1. diamond-cubic Ge [Fd-3m, cubic], Si–N defect pair (Si(Ge)–N(Ge)), at the measured lattice, charge 0, spin 1/2, about Cs symmetry, nucleus: Ge with 4 Ge at 2.45 Å, 6.17 Å from the atom with the most spin, mean of 2 alike: DFT-HSE06 (remark: the isotropic part lacks core polarization) ⁷³Ge principal hyperfine coupling constant of smallest magnitude -6.70 MHz, intermediate-magnitude principal value of the ⁷³Ge hyperfine tensor -6.95 MHz, ⁷³Ge A-tensor eigenvalue of largest magnitude -10.1 MHz